Simulation summary

Cs2PoBr6 (space group Fm-3m) by HSE06 -> electronic permittivity 3.75, refractive index 1.94, birefringence 0.000, reflectance below the gap 0.102, electronic polarisability 37.5 Å³ per formula unit
Cs2SnSe3 (space group C2/m) by HSE06 -> electronic permittivity 3.93, refractive index 1.98, birefringence 0.144, reflectance below the gap 0.109, electronic polarisability 27.8 Å³ per formula unit
ScIn(PO4)2 (space group I-4m2) by HSE06 -> electronic permittivity 3.25, refractive index 1.80, birefringence 0.096, reflectance below the gap 0.082, electronic polarisability 13.2 Å³ per formula unit
Hf2FePtSb2 (space group I-42d) by r2SCAN -> electronic permittivity 17.1, ionic permittivity 8.78, refractive index 4.13, birefringence 0.048, reflectance below the gap 0.372, electronic polarisability 24.0 Å³ per formula unit
As2Se3 (space group C2/m) by r2SCAN and r2SCAN+rVV10 -> electronic permittivity 17.5, ionic permittivity 44.6, refractive index 4.19, birefringence 1.481, reflectance below the gap 0.377, electronic polarisability 24.4 Å³ per formula unit [lab value: As2Se3 (amorphous): refractive index = 2.83; As2Se3 (phase not stated): electronic permittivity = 10.5 (along a, 300 K)]
LiBeSb (space group P6_3mc) by HSE06 -> electronic permittivity 11.5, refractive index 3.39, birefringence 0.110, reflectance below the gap 0.297, electronic polarisability 9.43 Å³ per formula unit
Ba2ZrMoO6 (space group I4/mmm) by HSE06 -> electronic permittivity 5.10, refractive index 2.26, birefringence 0.007, reflectance below the gap 0.149, electronic polarisability 19.6 Å³ per formula unit
trigonal tellurium by r2SCAN and r2SCAN+rVV10 -> electronic permittivity 32.8, ionic permittivity 10.5, refractive index 5.73, birefringence 1.416, reflectance below the gap 0.494, electronic polarisability 7.47 Å³ per formula unit [lab value: electronic permittivity = 39.5 (trigonal, along c), refractive index = 4.8 (single crystal, at 10600 nm, light polarisation listed as parallel, [100] acoustic wave), size of the birefringence = 1.45 (single crystal)]